DFT results

BaTaS₃ (P6₃/mmc, hexagonal), neutral Ta vacancy (V_Ta), 30-atom cell, from the pure elements by DFT (PBEsol) (remark: doubtful: it includes the strain energy of another functional's geometry) => formation energy 2.22 eV
WMo3Se2Te6 (P-6m2), P substituting for Se, 1 in 6 by rev-vdW-DF2 => lattice constant a 3.481 Å, lattice constant c 27.27 Å, mean distance from the doped site to its 3 nearest neighbours 2.432 Å, change in volume per atom -1.030 %
Ga2Al3 (C2/m) by SevenNet-l3i5 (machine-learned potential) => formation energy 0.02 eV per atom
zinc-blende AlP (F-43m), (110) surface, 13.6 Å film by DFT (PBEsol) => surface energy 1.00 J/m²
TaNbW₂Se₈ (Pmm2, orthorhombic) by r2SCAN+D3(BJ) => lattice constant a 3.372 Å, lattice constant b 12.95 Å, lattice constant c 5.858 Å, density 8.267 g/cm³, mean distance to the nearest neighbour 2.556 Å, mean distance from Se to its 3 nearest neighbours 2.562 Å
Al₃As₂Bi(100) surface (I4̄m2, tetragonal), 6.2 Å film by DFT (PBEsol) => work function 4.57 eV
ordered PdSe₁.₂₅S₀.₇₅ (R3, rhombohedral) by SevenNet-0 (machine-learned potential) => formation energy -0.25 eV per atom
tetragonal SnP(110) surface, 10.8 Å film by PBEsol+D3 (remark: doubtful: it includes the strain energy of another functional's geometry) => surface energy 0.85 J/m²